At the r²SCAN level, the Hf-Zr-Ta-Nb compound Hf₃ZrTa₄Nb₄ (Cm, monoclinic) shows an average distance d_avg from Hf to the 14 nearest atoms of 3.108 Å and an average distance d_avg from Zr to the 14 nearest atoms of 3.122 Å.
According to revTPSS, the Ti-Al-Ir-Co compound TiAlIr₂Co₈ (P4̄m2, tetragonal) (remark: doubtful) has a density of states within about 0.4 eV of the Fermi energy of 1.125 states/eV per atom, a spin polarization ratio near the Fermi energy of -59.81 % and a maximum site-projected spin moment of 1.606 μ_B.
At the PBEsol level, a Hᵢ[0] center in CdCl₆SbTl (P312, trigonal) (supercell of 27 atoms) shows a computed largest energy gap near the Fermi level of 1.408 eV and a computed electronic gap between occupied and empty levels of 0.802 eV.
According to PBEsol, the titanium palladium antimonide Ti₅PdSb₂ (I4/mcm, tetragonal) (remark: without LO-TO splitting) has a highest optical phonon frequency at Γ of 322 cm^-1.
At the HISS level, Hf9BiSi5 (Amm2) (middle pair) shows a density of states within about 0.4 eV of the Fermi energy of 0.408 states/eV per atom.
According to PET-OMat-S (machine-learned potential), the silver tin selenide AgSn₂Se₃ (Immm, orthorhombic) (remark: without LO-TO splitting) has a highest optical phonon frequency at Γ of 131 cm^-1.
At the optB86b-vdW level, the Pb-Sn compound Pb₇Sn₂ (P3̄1m, trigonal) shows a density of states within about 0.4 eV of the Fermi energy of 0.471 states/eV per atom.
At the PBEsol+DMFT level, a neutral O interstitial in PbFe2HfO6 (Amm2) (30-atom cell) (remark: not the ground state) shows a maximum dynamically screened moment of a d shell in the paramagnetic state of 4.690 μ_B and a maximum equal-time d-shell moment of 4.719 μ_B.